Computed values

Within SG4, the (010) surface of Cs2Tl3Cl5 (C2/m) (9.1 Å film) is found to have an ionization energy of 5.0 eV.
Within DFT-LDA, the (101) surface of Mn2GeSe4 (I-42m) (5.1 Å film) (remark: not the ground state) is found to have an ionization energy of 5.2 eV.
The (11-20) facet of ordered Hg0.2Zn0.8Se0.2Te0.8 (#160) (4.3-Å-thick slab) was studied in HSE06 hybrid DFT, where its ionization energy equals 5.9 eV.
Within DFT-LDA, the (0 0 1) facet of FeYF6 (#225) (12.3-Å-thick slab) is found to have an ionization energy of 7.2 eV.
The (1 1 0) facet of ordered PbS0.2Se0.4Te0.4 (#107) (8.8-Å-thick slab) was studied in GAM, where its ionization energy equals 4.5 eV.
The (11-20) surface of Na2CdSTe (P3m1) (6.8 Å film) was studied in r2SCAN meta-GGA, where its ionization energy equals 5.0 eV.
A nanosheet of GeSSe (#14) (1L nanosheet) was studied in r2SCAN+rVV10, where its ionization energy equals 6.3 eV.
The (10-10) facet of hexagonal U3O8 (5.9-Å-thick slab) was studied in HSE06 hybrid DFT, where its ionization energy equals 4.2 eV.
Within HSE03, the (0 1 0) facet of ZnCd2SeTe2 (#8) (8.8-Å-thick slab) is found to have an ionization energy of 5.8 eV.
Within HSE06 hybrid DFT, the (110) surface of Ra2CaSeO6 (Fm-3m) (8.8 Å film) is found to have an ionization energy of 5.9 eV.
Within HSEsol, the (0 1 0) facet of Cu2Ag2TeO6 (#12) (8.8-Å-thick slab) (remark: not the ground state; doubtful: this k-mesh is coarse for a metal) is found to have an ionization energy of 6.1 eV.
A nanosheet of ordered W0.6Mo0.4S1.2Se0.8 (#8) (1L nanosheet) was studied in r2SCAN+D3(BJ), where its ionization energy equals 5.7 eV.
The (1 0 0) facet of CdPb3S4 (#44) (4.1-Å-thick slab) was studied in DFT (PBEsol), where its ionization energy equals 5.0 eV.
The (0 1 0) facet of ZnCu2SiS3Se (#8) (11.1-Å-thick slab) was studied in DFT (PBEsol), where its ionization energy equals 5.6 eV.
Within DFT (PBEsol), the (1 0 1) facet of Hg2SiS4 (#121) (15.1-Å-thick slab) is found to have an ionization energy of 6.2 eV.
The (11-20) facet of VBaAsO6 (#149) (5.0-Å-thick slab) was studied in HISS, where its ionization energy equals 9.6 eV.
The (11-20) facet of BiKSeTe (#160) (4.4-Å-thick slab) was studied in r2SCAN+D4, where its ionization energy equals 4.6 eV.
The (1 0 0) facet of AgBaSF (#129) (12.6-Å-thick slab) was studied in BEEF-vdW, where its ionization energy equals 4.3 eV.
The (10-10) facet of hexagonal LiIO3 (9.4-Å-thick slab) was studied in DFT (PBEsol), where its ionization energy equals 6.5 eV.
The (1 0 0) facet of CaCsBr3 (#63) (8.6-Å-thick slab) was studied in DFT (PBEsol), where its ionization energy equals 5.9 eV.
Within r2SCAN meta-GGA, the (0 0 1) facet of V2Se3 (#2) (7.8-Å-thick slab) (remark: not the ground state) is found to have an ionization energy of 5.2 eV.
Within vdW-DF-cx, the neutral Sn_Pt defect (site 1 of 2) in a sheet of Pt3SnS8 (supercell of 36 atoms) is found to have an ionization energy of 6.3 eV.
The (1 0 0) facet of ordered InP0.2As0.4Sb0.4 (#119) (4.4-Å-thick slab) was studied in HSE03, where its ionization energy equals 4.9 eV.
The (11-20) facet of Zn2MgN2 (#164) (9.9-Å-thick slab) was studied in HSE06 hybrid DFT, where its ionization energy equals 4.9 eV.